Formula; Space group; Case; Method; Remark; Highest Γ-point phonon frequency [cm-1]; measured
B2 FeRh; Pm-3m, No. 221; -4.5% biaxial strain in the (001) plane, other dimensions held; PET-OMat-S (machine-learned potential); without LO-TO splitting; 255; -
gamma-GaSe; -; +1% biaxial strain in the (0001) plane; PET-MAD-S 1.6+D3(BJ) (machine-learned potential); without LO-TO splitting; 301; unstrained GaSe (γ, R3m): highest zone-centre phonon = 307.4 cm⁻¹ (single crystal, 298 K, A1 mode, Raman scattering)
GeSi7; P-43m, No. 215; -; r2SCAN; without LO-TO splitting; 507; -
PtAu; P-6m2, No. 187; +2.25% biaxial strain in the (0001) plane; EAM (force field); "doubtful: it relaxed to a cell whose proportions differ from the given one's by over 8%; without LO-TO splitting"; 145; -
LaGa2; P6/mmm, No. 191; -0.75% biaxial strain in the (0001) plane; PBEsol; without LO-TO splitting; 257; -
beta-Y2Si2O7; C2/m; +1.5% uniaxial strain along [010]; PBE; without LO-TO splitting; 1047; -
chalcopyrite CuGaSe2; I-42d; +1.5% biaxial strain in the (001) plane; PBE; without LO-TO splitting; 224; unstrained CuGaSe2 (chalcopyrite, I-42d): highest zone-centre phonon = 273 cm⁻¹ (single crystal, E mode, Raman)
Ni3PdIn2; I4mm, No. 107; -; SevenNet-0 (machine-learned potential); without LO-TO splitting; 208; -
Nb2S5; I4/mmm, No. 139; -; SevenNet-0 (machine-learned potential); without LO-TO splitting; 489; -
KNaNb2O6; R3m, No. 160; -; SevenNet-0 (machine-learned potential); without LO-TO splitting; 879; -
WRe; Cmmm, No. 65; +2% biaxial strain in the (100) plane; SevenNet-l3i5 (machine-learned potential); without LO-TO splitting; 209; -
Ca3SeTe2; P-6m2; -; PET-OMat-S (machine-learned potential); without LO-TO splitting; 244; -
Pt3Cd3AlAs; Pmm2, No. 25; -; SevenNet-0 (machine-learned potential); without LO-TO splitting; 260; -
Sn5Ge4Si; Cm; -; PET-OMat-S (machine-learned potential); without LO-TO splitting; 339; -
LuTaO4; P-4m2, No. 115; -; SevenNet-l3i5 (machine-learned potential); without LO-TO splitting; 676; -
Sr2PdO3; Immm, No. 71; -1% uniaxial strain along [001]; r2SCAN; without LO-TO splitting; 622; -
VCoSi; F-43m, No. 216; +3% biaxial strain in the (001) plane; r2SCAN; without LO-TO splitting; 378; -
MoAl3; I4/mmm, No. 139; -; PBE; without LO-TO splitting; 366; -
ScInN2; P4/mmm, No. 123; -; PBEsol; without LO-TO splitting; 507; -
VTaO4; Pnc2, No. 30; -; PET-OMat-S (machine-learned potential); without LO-TO splitting; 841; -
AlAg3; Pm-3m, No. 221; -; PBE; without LO-TO splitting; 186; -
WSTe; P-3m1, No. 164; -1.5% biaxial strain in the (0001) plane; PBE+D3(BJ); without LO-TO splitting; 407; -
Li2BiNbO6; R-3, No. 148; -; PBEsol; without LO-TO splitting; 752; -
In2Ga2SeTe3; Fmm2, No. 42; +2.4% biaxial strain in the (001) plane; PET-OMAD-S (machine-learned potential); without LO-TO splitting; 230; -